Simulation summary

V_O + Cl near the interface of a-HfO₂ on a-InGaZnO₄, at a depth of 5.7 Å in amorphous HfO₂ from interface 1; HISS (remark: one site in one model; shallow levels aren't counted; the passivant doesn't stay bonded at the defect; includes a wider rearrangement of the stack; its depth differs with its charge); stable charge state at the a-InGaZnO₄ VBM: 3 e; stable charge state at the CBM of amorphous InGaZnO₄: 1 e
V_Si–H complex near the a-SiO₂/a-InGaZnO₄ interface, at a depth of 1.8 Å in amorphous SiO₂ from interface 1; HSE (remark: one site in one model; shallow levels aren't counted; the passivant doesn't stay bonded at the defect; the defect moves or rebonds away from this site; includes a wider rearrangement of the stack; its depth differs with its charge); stable charge state at the a-InGaZnO₄ VBM: 3 e; stable charge state at the CBM of amorphous InGaZnO₄: -3 e
V_O + S near the interface of a-Al₂O₃ on a-InGaZnO₄, at a depth of 5.1 Å in amorphous Al₂O₃ from interface 1; r²SCAN (remark: one site in one model; shallow levels aren't counted; the passivant doesn't stay bonded at the defect; the defect moves or rebonds away from this site; includes a wider rearrangement of the stack; a more oxidized form may be more stable); stable charge state at the a-InGaZnO₄ VBM: 6 e